DD-PBE0 on HSE06 geometries gives Ag on Ga's site in wurtzite GaN (space group P63mc) (charge -1, spin 1/2, about C3v symmetry, nucleus: Ag with 4 N at 2.14 to 2.20 Å, part of the defect, 2.14 Å from the atom with the most spin) (remark: transition-metal guests' couplings missed their lab check; the orbital term is left out, and may be large) an a_iso(¹⁰⁷Ag) of 76.9 MHz and an axial component b of the ¹⁰⁷Ag hyperfine tensor (A∥ = A_iso + 2b) of -28.3 MHz.